1. rhombohedral Ti$_{12}$Zr$_{4}$SrBa$_{15}$O$_{48}$ (space group R3m, rhombohedral): HSE06 hybrid DFT mean atomic volume 13.3 Å³/atom
2. tetragonal strontium hexafluorophosphate (Sr(PF$_{6}$)$_{2}$) (space group P$\bar{4}$m2, tetragonal): r²SCAN+rVV10 elastic shear modulus 6 GPa, Young modulus 17 GPa
3. orthorhombic Sc$_{3}$Se (101) (space group Pnma, orthorhombic): r2SCAN meta-GGA specific surface energy 1.18 J/m2
4. rhombohedral Ag$_{2}$Te$_{2}$Se (space group R$\bar{3}$m, rhombohedral): r2SCAN meta-GGA r2SCAN E$_{ad}$(OH) 0.79 eV, r2SCAN E$_{ad}$(OOH) 4.17 eV, E$_{ads}$(OH) − E$_{ads}$(OOH) (r2SCAN) -3.373 eV